Ti2Mo2Pt [I4/mmm] | DFT (r2SCAN) | volume: 15.6 Å^3/atom
MgSeO4 [Pmn21] | DFT (r2SCAN) (remark: without LO-TO splitting) | ω_max(Γ): 948 1/cm
SrPbS2O8 [P-3m1], at the lattice parameters of SrCaS2O8 | MACE-MPA-0 (machine-learned potential) (remark: without LO-TO splitting) | ω_max(Γ): 1127 1/cm
Mo3Ir2Cu3 [Amm2] | AM05 | density of states N(E) averaged over approximately E_F ± 0.2 eV: 1.010 states/eV per atom
Al8PAs3Sb4 [R3m] | PET-MAD-S 1.6 (machine-learned potential) | elastic stiffness coefficient c44: 31.35 GPa | Hill-averaged Poisson ratio: 0.258 | hardness (Vickers, empirical estimate): 5.169 GPa | polycrystalline longitudinal sound velocity: 5.215 km/s | polycrystalline transverse sound velocity: 2.979 km/s | θ_D from elastic constants: 333.6 K
K2HfCl4Br2 [I4/m] | r2SCAN+D3(BJ)-ATM (remark: without LO-TO splitting) | ω_max(Γ): 318 1/cm
SiH3I [Pmn21], at 4.5 GPa | HSE06+BSE | RI at 589 nm (incl. excitons): 2.321
Ba2AuCu [Amm2] | PET-MAD-S 1.6 (machine-learned potential) | formation energy: -0.42 eV per atom
Ta2AlB [P63/mmc] | hybrid DFT (HSE06) (remark: without LO-TO splitting) | ω_max(Γ): 716 1/cm
Ti2Al [I4/mmm] | DFT (PBEsol) | volume: 16.3 Å^3/atom
Pt4AgTiCu4 [Pmmm], -3% biaxial strain in the (100) plane | DFT (r2SCAN) | maximum first-shell Pt–neighbour separation r_max: 2.951 angstrom | ε_zz (z normal to the (100) plane): 4.575 %
TiRu3O8 [Immm] | DFT (r2SCAN) | volume: 10.5 Å^3/atom
InGaZnO4 [R3m], +2% uniaxial strain along [0001] | r2SCAN+D4 | strain-induced change in total energy: 2.810 meV atom⁻¹ | uniaxial normal stress (compression negative): 3.942 GPa
TiMnGa [I4mm] | DFT (r2SCAN) | calculated minimum direct band gap: 0.508 eV
SnSi7 [Cmm2] | r2SCANh | calculated E_gap: 0.70 eV
Sc2MoAl3 [R-3m] | PET-OMat-S (machine-learned potential) | G_VRH: 59.85 GPa | E_Hill: 150.0 GPa | elastic stiffness coefficient c11: 168.0 GPa | elastic stiffness coefficient c12: 54.10 GPa | elastic stiffness coefficient c13: 64.61 GPa | elastic stiffness coefficient c33: 217.0 GPa
KGdTe2 [R-3m] | r2SCAN0 | largest local spin magnetic moment μ_spin: 6.855 μ_B
NbZrCu2 [P4mm] | MS-B86bl | formation energy: 0.01 eV per atom
Mn2Ga2S5 [P-3m1] | r2SCAN+SOC (remark: not the ground state) | magnetic moment per atom: 1.11 Bohr magnetons per atom
Sc3InO [Pm-3m] | DFT (PBEsol) | volume: 17.0 Å^3/atom
Rb3KH4 [Pm-3m] | MS1 | hole eff. mass (directional harmonic avg.): 1.067 m_e
Ru5TiSi4 [P4/mmm] | DFT (PBEsol) | lowest ω_opt(Γ) (< 0 if imaginary): 64.08 1/cm | ab-plane electron-phonon resistivity at 300 K: 8.524 micro-ohm cm | 300 K lattice-scattering resistivity along c: 23.20 micro-ohm cm | total EPC strength λ: 0.208 | mean free path l_e of conduction electrons at 300 K: 20.53 nm
titanium dioxide-II [Pbcn] | DFT (r2SCAN) | ε_s: 64.6 [experiment: TiO2 (phase not stated): static permittivity = 90 (ceramic, at 1 MHz)]
BaMn2Sn2 [I4/mmm], shear strain of +2.25% between the [100] and [001] directions | DFT (PBEsol) | magnetic moment per atom: 0.00 Bohr magnetons per atom
In4Ga3P3As4 [R3m], uniaxially strained by +3% along [0001] | PET-OMat-S (machine-learned potential) | lowest ω_opt(Γ) (< 0 if imaginary): 29.30 1/cm
GeC2N4 [Pn-3m], at the lattice parameters of SiC2N4 | DFT (r2SCAN) (remark: without LO-TO splitting) | ω_max(Γ): 2659 1/cm
Pd3Cu [Pm-3m] | EAM (force field) | polycrystalline longitudinal sound velocity: 4.662 km/s | polycrystalline transverse sound velocity: 2.120 km/s | θ_D from elastic constants: 294.5 K
Ta2WO8 [Cm], +0.75% biaxial strain in the (001) plane | DFT (r2SCAN) | lowest ω_opt(Γ) (< 0 if imaginary): -228.3 1/cm
Mo7Ir [Pm-3] | DFT (r2SCAN) | mass per unit volume: 11.52 g/cm^3 | average nearest-neighbor distance: 2.567 angstrom | a-axis length: 4.993 angstrom | mean first-shell distance at the Mo site: 2.888 angstrom
BaGaInS4 [P4/nbm] | DFT (PBEsol) | volume: 25.7 Å^3/atom
Cs2Pb2BrCl5 [Cm] | PET-OMat-S (machine-learned potential) | polycrystalline transverse sound velocity: 1.271 km/s | θ_D from elastic constants: 127.7 K
PdAu2In [P4/mmm] | DFT (r2SCAN) | elastic stiffness coefficient c13: 133.8 GPa | elastic stiffness coefficient c33: 168.5 GPa | elastic stiffness coefficient c44: 37.77 GPa | Hill-averaged Poisson ratio: 0.411 | polycrystalline longitudinal sound velocity: 3.509 km/s | polycrystalline transverse sound velocity: 1.363 km/s